Computed values

We ran DD-r2SCAN on an oxygen self-interstitial ($\mathrm{O_{i}}$) in monoclinic IGZO in #10 (cation-ordered structure, total magnetic moment 0 μB for q = +2 and 1 μB for q = +1) (remark: one vibration describes it poorly; from an extrapolated curve; such values missed their lab check) and found that its S$_{HR}$ in charge state +2, from the geometry of charge state +1 is 55 and its S$_{HR}$ in charge state +1, from the geometry of charge state +2 is 150.

We ran PBE0-D3(BJ) on the gas-phase reaction Ti(MeCp)Me3 → Ti(MeCp)Me2 + Me and found that its reactant Ti-C distance to the leaving group is 2.085 Å, its summed Wiberg-Mayer bond order to the departing ligand is 0.84, its relaxed force constant of the dissociating bond is 180 N/m, its net Bader charge on the leaving group in the reactant is -0.49 e and its electronic dissociation energy to unrelaxed fragments is 298 kJ/mol.

When Hf_Al at the 180° domain wall parallel to (10$\bar{1}$0) in hexagonal wurtzite AlN (zigzag IDB*, -2% biaxial strain perpendicular to c, q = +1, 92 Å² of wall per defect, moving wall constrained to stay flat) is calculated with r2SCAN on r2SCAN+rVV10 geometries (remark: not checked against measurements), the pristine-wall migration barrier for the same area of wall is 3.798 eV.

We ran CCSD(T)//PBE0-D3(BJ) on the gas-phase reaction MoO2HBr → MoO2 + HBr (remark: not checked against measurements; a large T1 diagnostic) and found that its ΔH$_{rxn}$ at 298 K is 316.9 kJ/mol.

We ran DFT-r2SCAN on the O$_{2}$ interstitial in amorphous In-Zn oxide with a cation ratio of In:Zn = 1:3 (void-adjacent site where it sits as triplet O$_{2}$ in charge state 0, neither O bonded to a metal, E$_{F}$ at the CBM, relative to O$_{2}$ gas) (remark: a learned potential made the glass; not checked against measurements, and a related check on crystals missed; without dispersion; one site in one model) and found that its ΔE$_{f}$ (charge 0) is 0.84 eV.

When the first transition state in the aqueous cleavage of the Si-Si bond of Si(OH)2-Si on an edge of a ten-atom cage cut from silicon and capped with H, as on a (100) face (a cluster model of silicon) by F⁻ (3 further explicit waters, etchant at 1 mol/L, associative path; at this point: Si-F forms) is calculated with ωB97M-V/SMD//B3LYP-D4, the Si-Si Wiberg bond order (bond to the leaving group) is 0.83, the IAO charge on the central Si atom is 1.20 e, the IAO partial charge of the leaving silicon atom is -0.06 e and the Wiberg bond index (WBI) for the incipient Si–F bond is 0.21.

We ran B2GP-PLYP-D3(BJ)//ωB97X-D3(BJ) on the InHF⁺ + Cl + 2e⁻ channel in electron ionization of gaseous InHFCl (remark: not checked against measurements) and found that its E$_{th}$ (thermochemical, 0 K) is 11.55 eV.

When the initial uptake of Mo(CO)6 after the inhibitor 1,3-dimethylimidazol-2-ylidene (100 Pa; a full layer wherever it stays) on clean Mo(110) vs. a-Si$_{3}$N$_{4}$ bearing 4.3 NH$_{2}$/nm² and 4.3 NH/nm² (precursor pressure at the surface 10 Pa) is calculated with transition-state theory on optB88-vdW//r2SCAN+rVV10 (no better than guessing on published processes) (remark: r2SCAN+rVV10 missed its lab check on sticking probabilities; first steps on ideal surfaces, not a film's selectivity; one patch of a glass that a learned potential made; the slab has a lower form; this approach missed its lab check on selectivity; uptake on Mo(110) may be too high), the decadic logarithm of the uptake rate ratio r(Mo(110))/r(Si$_{3}$N$_{4}$) at 150 °C is -7.1, the decadic logarithm of the uptake rate ratio r(Mo(110))/r(Si$_{3}$N$_{4}$) at 250 °C is -6.4 and the decadic logarithm of the uptake rate ratio r(Mo(110))/r(Si$_{3}$N$_{4}$) at 350 °C is -5.9.

When the reaction O-H* + Ru(EtCp)2 → O-Ru(EtCp)* + EtCpH (Ru(EtCp)2 = bis(ethylcyclopentadienyl)ruthenium) at a full inhibitor layer of CF3COOH (bound by CF3COOH + OH* → C2O2F3* + H2O; 3.4 per nm²) on amorphous SiO$_{2}$ with 4.1×10¹⁴ OH/cm² (1.45 nm² periodic slab, gas held at 10 Pa) is calculated with transition-state theory on optB88-vdW//r2SCAN+rVV10 (remark: not checked against measurements; a higher saddle may lie on the way; crowded by its periodic images; from a constrained structure, not a true saddle; one patch of a glass that a learned potential made; the slab has a lower form; with estimated vibrations), the log10(k/s⁻¹) from the adsorbed state at 250 °C is -21.6.

We ran rev-vdW-DF2//r2SCAN+rVV10 on the reaction [C2H3O2]* + Mo(C6H6)2 → [C2H3O2]Mo(C6H6)* + C6H6 at a full inhibitor layer of acetic acid (bound by AcOH + OH* → C2H3O2* + H2O; 5.4 per nm²), less one molecule per cell, on amorphous Al2O3 with 7.2 OH per nm² (1.11 nm² cell) (remark: not checked against measurements; a lower path may exist; from a constrained structure, not a true saddle; one patch of a glass that a learned potential made; the constraint may raise the top; the reference layer relaxed to a lower form; the slab has a lower form; the true top may be higher) and found that its activation energy E$_{a}$ referenced to the adsorbed state is 2.34 eV.

We ran HSE06 (relaxed in HSE06) on the N$_{2}$ interstitial in amorphous In-Ga oxide with a cation ratio of In:Ga = 1:1 (relative to N$_{2}$ gas with E$_{F}$ at the conduction band minimum, for a void-adjacent site whose q = 0 configuration is molecular N$_{2}$ with neither N metal-bound) (remark: a learned potential made the glass; not checked against measurements; without dispersion; one site in one model) and found that its ΔE$_{f}$ (charge 0) is 0.99 eV.

When an O atom (bonded to 3 In at 2.12 to 2.17 Å) in amorphous In$_{2}$O$_{3}$ (defect-free quenched configuration #3) is calculated with DFT-r2SCAN (remark: such values missed their lab check; a learned potential made the glass), the ¹⁷O quadrupolar coupling constant C_Q is 4.07 MHz and the η (EFG) is 0.43.